Computed values

1. reaction Ir(cod)(Cp)* → Ir(Cp)* + cod* on Ir(211) precovered with 5.5 H per nm², 1.82 nm² cell, cod: 1,5-cyclooctadiene: RPBE//rev-vdW-DF2 (remark: the barrier may be far too high, as the path may not begin at the reactant's lowest pose; the clean surface was searched harder than the layer; DFT didn't follow the whole path; the clean surface's value is doubtful) energy of the transition state less that on the clean surface, both relative to the gas -2.97 eV
2. reaction CH3OH* → CH3* + OH* on Ru(0001) precovered with 1.3 dmbd per nm², 1.59 nm² cell, dmbd: 2,3-dimethylbutadiene: RPBE//rev-vdW-DF2 (remark: only an estimate, as no saddle converged; the clean surface's cell may differ in width) energy of the transition state less that on the clean surface, both relative to the gas -0.20 eV
3. formation of CH2OH* and H* from CH3OH* on the Rh(211) slab with EtCp preadsorbed at a surface density of 1.7 nm⁻², 1.78 nm² cell: r²SCAN+rVV10//rev-vdW-DF2 (remark: the same calculation in rev-vdW-DF2 missed its lab check on clean surfaces' barriers; the slab's lower magnetic state isn't used; the clean surface's cell may differ in width) energy of the transition state less that on the clean surface, both relative to the gas 0.16 eV
4. reaction AlCl3* → AlCl2* + Cl* on Al-terminated RuAl(100) precovered with 1.9 chd per nm², 1.61 nm² cell, chd: 1,3-cyclohexadiene: optB88-vdW//rev-vdW-DF2 (remark: the same calculation in rev-vdW-DF2 missed its lab check on clean surfaces' barriers; the saddle has no imaginary mode on a rigid slab; the clean surface's cell may differ in width; the clean surface's value is doubtful) energy of the transition state less that on the clean surface, both relative to the gas -0.15 eV
5. reaction Co(iPr-amd)2* → Co(CH3CH(CH2)NC(CH3)NCH(CH3)CH3)(iPr-amd)* + H* on Co/Si-terminated CoSi(100) precovered with 0.6 iPr-amd per nm², 1.56 nm² cell, iPr-amd: N,N'-diisopropylacetamidinate: optB88-vdW//rev-vdW-DF2 (remark: the same calculation in rev-vdW-DF2 missed its lab check on clean surfaces' barriers; the barrier may be far too high, as the path may not begin at the reactant's lowest pose; the clean surface was searched harder than the layer; it binds differently on the clean surface) energy of the transition state less that on the clean surface, both relative to the gas 2.15 eV